First-principles data

* K4HBr3 [P4/mmm]: PBE+D3(BJ) (remark: doubtful: it includes the strain energy of another functional's geometry) formation enthalpy -1.5 eV/atom
* HfNbCN [P4/mmm]: DFT-PBE formation enthalpy -1.1 eV/atom
* Li2TlBiCl6 [Fm-3m]: SCAN (remark: doubtful: it includes the strain energy of another functional's geometry) formation enthalpy -1.1 eV/atom
* Sn4S5Se3 [Cm]: PBE+D2 (remark: doubtful: it includes the strain energy of another functional's geometry) formation enthalpy -0.4 eV/atom
* In2ScTiO6 [I4/m]: MACE-MPA-0 (machine-learned potential) formation enthalpy -2.4 eV/atom
* Sr2HfSnO6 [I4/m]: DFT (LDA) (remark: doubtful: it includes the strain energy of another functional's geometry) formation enthalpy -3.2 eV/atom
* ZrTa5CN5 [P3m1]: DFT-r2SCAN formation enthalpy -1.2 eV/atom
* SiSn [F-43m]: LAK formation enthalpy 0.2 eV/atom
* Mn2Pt3Ni3 [Pmmm]: DFT-PBE (remark: doubtful: it includes the strain energy of another functional's geometry) formation enthalpy -0.3 eV/atom
* CdGePCl [P3m1]: PET-OMat-S (machine-learned potential) (remark: doubtful: it includes the strain energy of another functional's geometry) formation enthalpy 0.0 eV/atom
* AgGaSeTe [P-6m2]: DFT (LDA) (remark: doubtful: it includes the strain energy of another functional's geometry) formation enthalpy 0.0 eV/atom
* Sc3LaB [Pm-3m]: rSCAN formation enthalpy 0.0 eV/atom